First-principles data

Formula	Space group	System	Functional	Remark	Result
reaction cyclo[CH(Si)CHCHCHCH]* → (Cp)* + Si* on Si-terminated HfSi(210) (axes b < c < a)	-	-	RPBE//rev-vdW-DF2	the barrier may be too low, as DFT didn't follow the whole path	activation energy from the adsorbed reactant 0.19 eV
indium gallium oxide (amorphous, 2 In per 1 Ga)	-	O atom (bonded to 2 In and 2 Ga; 3.54 Å from the defect) at interstitial H (charge -1; as H on metal; nearest metals In at 1.8 Å, In at 2.0 Å, In at 2.1 Å, Ga at 3.2 Å and In at 3.5 Å)	DFT-r2SCAN	such values missed their lab check; a learned potential made the glass; usually not the lowest form at this charge	C_Q(¹⁷O) 3.20 MHz; asymmetry parameter of the nuclear quadrupole interaction 0.18
bixbyite In2O3	Ia-3	Hf on In's site next to Zn on In's site, charge +1, spin 1/2, on the In site with 6 O at a mean 2.19 Å and the In site with 6 O at a mean 2.19 Å, about C1 symmetry, nucleus: In with 6 O at 2.12 to 2.34 Å, 4.77 Å from the atom with the most spin	DFT-HSE06	a lower, rearranged state exists; the isotropic part lacks core polarization	isotropic part of the ¹¹⁵In hyperfine interaction -145 MHz; ¹¹⁵In dipolar hyperfine coupling T (A∥ = A$_{iso}$ + 2T) 2.68 MHz
N$_2$H$_4$* → 2 NH$_2$* on NH-precovered Rh(211) (9.4 NH/nm²)	-	slab cell with a surface area of 1.07 nm²	harmonic transition-state theory on r²SCAN+rVV10//rev-vdW-DF2	the same calculation in rev-vdW-DF2 missed its lab check on clean surfaces' barriers; the barrier may be too high, as the path starts above the reactants' lowest state; the layer rearranges into a higher form than its reference, and a lower one may exist; any barrier to entering the layer is left out; the slab's lower magnetic state isn't used	log10 of the reactive sticking coefficient at 300 °C, neglecting site blocking by the layer -4.0
clean monoclinic HfO$_2$($\bar{1}$11) surface	-	surface Hf atom (bonded to 6 O, and to N of the adsorbate; 0.8 Å below the adsorbate-free surface's top heavy atom) beside the adsorbed product of the step SiH(NMe2)3 → SiH(NMe2)2* + NMe2*, θ = 0.76 nm⁻²	HSE06 ΔSCF on r²SCAN+rVV10 geometries	its lab check passed, but had no case like this; its calibration, in a metal, may not carry over; the product may have lower forms; less sure for a transition metal in a compound	E$_B$(Hf 4f7/2) (adsorbate-free surface E$_{vac}$ = 0, calibrated to one experimental line) 21.33 eV
2H-AlN	-	ruthenium at the aluminum position, charge -2, spin 3/2, about C3v symmetry, nucleus: Al with 4 N at 1.88 to 1.89 Å, 5.23 Å from the atom with the most spin	DFT-HSE06	the isotropic part lacks core polarization	smallest-magnitude principal value of the ²⁷Al hyperfine tensor 1.90 MHz; principal ²⁷Al hyperfine coupling of second-largest magnitude 1.90 MHz; largest-magnitude principal value of the ²⁷Al hyperfine tensor 2.67 MHz
Q³ α-cristobalite SiO$_2$(101) surface (4.9 SiOH nm⁻²)	-	band of the O-H stretch of weakly hydrogen-bonded OH bonded to Si (one mode per cell) at the reacting site after the step O-Mo(NMe2)3* → O-MoH(NMe2)2* + MeN=CH2 (earlier: Mo(NMe2)4 binds at O-H and loses NMe2 as HNMe2), 1.6 nm² per periodic cell	rev-vdW-DF2	not checked against measurements; the product may have lower forms	infrared intensity per cell for polarization perpendicular to the surface 190 km/mol
N on O's site with added F near the interface of amorphous SiO2 on amorphous InGaZnO4	-	1.3 Å into the amorphous InGaZnO4 from interface 1	DFT-HSE06	one site in one model; shallow levels aren't counted; includes a wider rearrangement of the stack; its depth differs with its charge	equilibrium charge state for E$_F$ = E$_{VBM}$ of a-InGaZnO$_4$ 6 e; q at E$_F$ = E$_{CBM}$ of amorphous InGaZnO$_4$ -2 e
Ga dangling bond (backed by two As and one O) with added SH near the interface of Al2O3 on Ga-terminated GaAs(001)	-	0.7 Å deep in GaAs, from interface 1 at its cation-terminated top (001) face bordering Al$_2$O$_3$	DFT-HSE06	one site in one model; shallow levels aren't counted; a lower structure may be missing; the passivant also bonds to other atoms	stable charge state q for E$_F$ anywhere in the GaAs band gap 0.00 e
CuCl(110)	-	ligand transfer Cl* + HI → I* + HCl, which hands I to a top Cu atom (originally bonded to 3 Cl), 1.60 nm² cell	HSE06-D3(BJ)//r²SCAN+rVV10	not checked against measurements; the whole slab distorted, so it may not be the real surface	adsorption energy of the unreacted molecule (negative = exothermic) -0.56 eV; net reaction energy including product desorption, relative to the separated reactants -0.65 eV; energy of the adsorbed product state with respect to the separated reactants -0.22 eV; E$_{rxn}$ for the most stable form of the surface found, isolated reactants to isolated products -0.68 eV
stibnite Sb$_2$S$_3$	-	sodium at the antimony position, substitutional on Wyckoff letter c (multiplicity 4), sulfur coordination number 6, mean neighbour distance 2.84 Å	DFT-HSE06	a lower state may be missing	transition level ε(0/2-) measured from the VBM 0.59 eV; transition level ε(0/2-) measured down from the CBM 1.24 eV
m-ZrO$_2$	-	fluorine-titanium pair ($\mathrm{F_{O}}$–$\mathrm{Ti_{Zr}}$), charge +1, on the O site with 3 Zr at 2.05 to 2.16 Å, atom: F with 1 Ti at 2.14 Å, 2 Zr at 2.21 to 2.30 Å and 5 O at 2.48 to 2.75 Å, part of the defect	r²SCAN ΔSCF	such values missed their lab check, which had only other elements	F 1s core-level binding energy shift relative to substitutional F on the O site in charge state +1 -0.48 eV; initial-state component of the F 1s XPS chemical shift, referenced to fluorine substituting for oxygen in the +1 charge state -0.36 eV; final-state contribution to the F 1s core-level shift relative to F on the O site in charge state +1 -0.12 eV
polar orthorhombic (Pca21) Hf0.5Zr0.5O2 with Ge on 3.12% of the cation sites and Ce on 3.12% of the cation sites	-	stress-free, one quasi-random Hf15Zr15GeCeO64 cell, uniform polarization reversal through the tetragonal structure	r²SCAN+rVV10	this method missed its lab check; real films switch at far lower fields	forward-switching intrinsic E$_c$, from the steepest gradient of the energy–polarization path 11.3 MV/cm; intrinsic switching field from the maximum slope of the energy path, backward 9.8 MV/cm
gaseous BrF3	-	name: bromine trifluoride	G0W0@ωB97X-D3(BJ)//ωB97X-D3(BJ)	-	vertical ionization energy from occupied level 1 (counted from the HOMO, degenerate levels as one) 12.3 eV; vertical ionization energy from occupied level 2 (counted from the HOMO, degenerate levels as one) 14.0 eV; vertical ionization energy from occupied level 3 (counted from the HOMO, degenerate levels as one) 14.7 eV; vertical ionization energy from occupied level 4 (counted from the HOMO, degenerate levels as one) 15.2 eV; vertical ionization energy from occupied level 5 (counted from the HOMO, degenerate levels as one) 15.8 eV; vertical ionization energy from occupied level 6 (counted from the HOMO, degenerate levels as one) 16.9 eV
initially bare Cu(111), then modified (added H: 9.1 per nm²)	-	recoil ejection of Cu from the surface, kick along the outward normal to the Cu atom, which has 9 Cu-Cu and 2 Cu-H bonds to the surface and lies 0.93 Å below the highest atom, 0.66 nm² cell at 0 K, one trajectory after a recoil of 5.27 eV	r²SCAN molecular dynamics	-	normal kinetic energy of the Cu atom at 13.99 fs 4.95 eV; normal kinetic energy of the Cu atom at 27.19 fs 4.55 eV; normal kinetic energy of the Cu atom at 40.39 fs 3.89 eV; normal kinetic energy of the Cu atom at 55.79 fs 2.94 eV; normal kinetic energy of the Cu atom at 73.39 fs 2.01 eV; normal kinetic energy of the Cu atom at 97.59 fs 1.02 eV
diffusion of the pair of substitutional C and a vacancy on N sites along the Σ13 (510)[001] symmetric tilt grain boundary in rock-salt TiN	-	-	DFT-r2SCAN	not checked against measurements	E$_m$ along [001] 2.59 eV; E$_m$ along [1$\bar{5}$0] 3.90 eV; migration barrier along the easiest direction, referenced to bulk -1.96 eV; migration barrier in the easiest direction minus the bulk's, plus the segregation energy -2.16 eV
C-type Y$_2$O$_3$	-	aluminum-hydrogen pair ($\mathrm{Al_{Y}}$–$\mathrm{H_{i}}$), charge +2, spin 1/2, on the Y site with 6 O at a mean 2.28 Å, about C1 symmetry, nucleus: Y with 6 O at 2.23 to 2.37 Å, 2.25 Å from the atom with the most spin	DFT-HSE06	-	N↑ − N↓ in the atom's Voronoi cell -0.013 electrons; s-projected spin magnetization within the atom's PAW sphere -0.002 electrons; local p-channel spin population (PAW-sphere projection) -0.007 electrons; d-orbital spin population in the atom's PAW sphere -0.015 electrons
amorphous MgAl2O4	-	one N2 molecule, at one cell's bottleneck, in a ring of 3 Al, 3 Mg and 6 O atoms, centred 1.55 Å from the nearest atom of the undisturbed glass, closest contact N to Mg 2.11 Å	transition-state theory on r²SCAN+rVV10	not checked against measurements; a learned potential made the glass; bonds of the glass change; a lower path may be missing; uncertain by an order of magnitude or more; a real film may be far more permeable	decimal logarithm of the permeability P (mol m⁻¹ s⁻¹ Pa⁻¹) of that simulation cell in the dilute-gas limit at 25 °C -79.7; decimal logarithm of the permeability P (mol m⁻¹ s⁻¹ Pa⁻¹) of that simulation cell in the dilute-gas limit at 200 °C -56.0; decimal logarithm of the permeability P (mol m⁻¹ s⁻¹ Pa⁻¹) of that simulation cell in the dilute-gas limit at 400 °C -43.9
HfZrO4	Pc	Y on Zr's site next to interstitial H, polar orthorhombic phase, Hf and Zr in alternate (001) planes, charge -1, spin 1/2, about C1 symmetry, nucleus: O with 1 H at 1.01 Å, 2 Hf at 2.11 to 2.25 Å and 1 Y at 2.36 Å, 3.32 Å from the atom with the most spin	DFT-HSE06	this charge is never the stable one	¹⁷O HFC principal value A$_{ii}$ (lowest in magnitude) -71.5 MHz; ¹⁷O HFC principal value A$_{ii}$ (second largest in magnitude) -71.8 MHz; ¹⁷O HFC principal value A$_{ii}$ (greatest in magnitude) -106 MHz; core spin-polarisation contribution to A$_{iso}$(¹⁷O) 8.26 MHz
reaction Si3H8* → SiH3SiH2SiH2* + H* on Si-terminated C54-TiSi2(111) precovered with 3.9 (Cp) per nm²	-	slab cell with a surface area of 1.82 nm²	harmonic transition-state theory on optB88-vdW//rev-vdW-DF2	the same calculation in rev-vdW-DF2 missed its lab check on clean surfaces' barriers; the layer has a lower arrangement that the search missed; the barrier may be too high, as the path starts above the reactants' lowest state; the barrier may be too low, as DFT didn't follow the whole path	log10 of the reactive sticking coefficient at 300 °C, neglecting site blocking by the layer -15.0
2H-phase MoSe$_2$ (P63/mmc) with 1% P-for-Se substitution (dopant concentration 3.2×10²⁰ cm⁻³)	-	non-SOC calculation, bulk layered phase, ordered array of charge-neutral dopants, undoped lattice constants from r2SCAN+rVV10	LAK on r²SCAN+rVV10 geometries	not checked against measurements	hole Fermi energy (E$_v$ − E$_F$) with the acceptors replaced by host atoms and their holes compensated by jellium 0.182 eV
hydroxylated wurtzite ZnO(0001), with 5.6 bridging OH per nm²	-	surface Zn atom (bonded to 5 O, and to Cl of the adsorbate; 0.9 Å below the adsorbate-free surface's top heavy atom) beside intact adsorbed AlCl3, coverage 0.92 per nm²	PBEsol ΔSCF on r²SCAN+rVV10 geometries	its lab check passed, but had no case like this; the slab has an unscreened polarization field; partly dissociated, with a bond stretched by over 18%; the slab's own field lowers the top's lines by roughly 0.2 eV against the substrate's; at best metastable, as a reacted form is lower; a bond of the surface opens	XPS chemical shift of Zn 2p3/2 from the substrate component -0.03 eV
c-BN	-	vacancy-hydrogen pair ($\mathrm{V_{B}}$–$\mathrm{H_{i}}$), charge 0, spin 1, about C3v symmetry, nucleus: N with 1 H at 1.02 Å and 3 B at 1.55 Å, 2.76 Å from the atom with the most spin	DD-PBE0 on HSE06 geometries	-	a$_{iso}$(¹⁴N) -3.18 MHz; ¹⁴N anisotropic hyperfine constant b (A∥ = a + 2b) -0.27 MHz; ¹⁴N nuclear quadrupole coupling constant 0.20 MHz; N↑ − N↓ in the atom's Voronoi cell 0.000 electrons
single H trapped at an O vacancy in amorphous In–Sn–O with an In:Sn cation ratio of 9:1	-	-	HSE06 (relaxed in HSE06)	a learned potential made the glass; not checked against measurements; leaves out levels buried in the valence band; some of its traps are shallow in r2SCAN, and may ionise in a larger cell	standard deviation among sites of the filled Kohn-Sham defect level, charge state -1 0.22 eV
Si etch reaction in which OH⁻(aq) accompanied by N(CH$_3$)$_4$⁺(aq) cleaves the Si-Si bond of the model cluster SiHF$_2$-SiH$_3$	-	3 additional explicit water molecules, 1 M preassociated etchant, alternative associative pathway, not the lowest path found	PBE0-D3(BJ)/SMD//B3LYP-D4	this method missed its lab check; rough, as a constrained structure stands in for a saddle	Gibbs free energy of activation ΔG‡ at 25 °C for the greatest climb from the reactants or any previously reached minimum 51.7 kJ mol⁻¹
diamond-cubic Ge	Fd-3m	Pd on Ge's site, in its lowest form at each charge	DFT-r2SCAN	the spin is unsure	lowest principal value of the force dipole tensor at defect charge q = 0 (positive when it dilates the crystal) -4.5 eV; intermediate eigenvalue of the elastic dipole tensor in charge state 0 (positive for lattice expansion) -4.5 eV; largest principal value of the elastic dipole tensor in charge state 0 (positive for lattice expansion) 7.3 eV
rutile GeO2	P42/mnm	Ga on Ge's site next to Ga on Ge's site, charge 0, spin 1, about Cs symmetry, nucleus: Ga with 6 O at 1.89 to 2.06 Å, part of the defect, 2.06 Å from the atom with the most spin	DD-PBE0 on HSE06 geometries	-	⁶⁹Ga nuclear quadrupole coupling eQV_zz/h -14.7 MHz; N↑ − N↓ in the atom's Voronoi cell -0.006 electrons
GaAl3P4	P-43m	interstitial H, an ordered alloy, with the pure elements as reservoirs	r²SCAN with HSE06 band edges	a lower state may be missing; not checked against measurements	defect formation energy with E$_F$ halfway between the VBM and CBM 1.25 eV; thermodynamically stable charge state at E$_F$ = E$_{VBM}$ + E$_g$/2 1 e
gallium zinc oxide (amorphous, 5 Ga per 1 Zn)	-	Ga atom (bonded to 5 O; 3.84 Å from the defect) at an O vacancy holding one H (charge +1; as H on metal; the missing O was bonded to 3 Ga; nearest metals Ga at 1.9 Å, Ga at 2.0 Å, Ga at 2.1 Å, Ga at 3.0 Å and Ga at 3.5 Å)	DFT-r2SCAN	not checked against measurements; a learned potential made the glass; without the cell's charged background, about 0.2 eV higher per unit of positive charge; with the core hole its sign may differ	initial-state Ga 1s core-level shift (CLS) from the mean Ga binding energy in the defect-free film 0.37 eV; change in the atom's initial-state Ga 1s binding energy on introducing the defect 0.04 eV
acid dissociation equilibrium [Au(C$_3$H$_4$N$_2$)(H$_2$O)$_3$]³⁺ ⇌ [Au(C$_3$H$_4$N$_2$)(OH)(H$_2$O)$_2$]²⁺ + H⁺ in water	-	ligand, in any protonation state: imidazole	ωB97M-V/SMD//B3LYP-D4 with 12 explicit outer waters plus a DLPNO-CCSD(T) correction found without them	the same calculation in ωB97M-V/SMD missed its lab check; the method's mean absolute error on like measurements is 1.9 log units	−log K$_a$ at 25 °C -4.6
β-Si3N4(0001) with 6.0 NH2 and 6.0 NH per nm²	-	band of the symmetric N-H stretch of weakly hydrogen-bonded NH2 bonded to Si (one mode per cell) at the reacting site after the step N-HfCl3* + N2H4 → N-HfCl2(NHNH2)* + HCl (earlier: HfCl4 binds at N-H and loses Cl as HCl), 1.5 nm² cell	r²SCAN+rVV10	such values missed their lab check in r2SCAN+rVV10; the product may have lower forms; rough for a hydrogen-bonded group	fundamental frequency in the Morse oscillator model 3364 cm-1
bare Co(0001)	-	surface Co atom (bonded to H and 9 Co; level with the adsorbate-free surface's top heavy atom; one of 6 alike) beside the adsorbed product of the step SiH2* → SiH* + H* (earlier: SiH4 dissociates at its bond to H, then the fragment gives H to the face), coverage 1.19 per nm²	PBEsol ΔSCF on r²SCAN+rVV10 geometries	its lab check passed, but had no case like this; its calibration, in a metal, may not carry over; the product may have lower forms; about the mean of a spin-split line	Co 2p3/2 core-level binding energy (CLBE, Fermi-level reference, aligned to one measured peak) 778.19 eV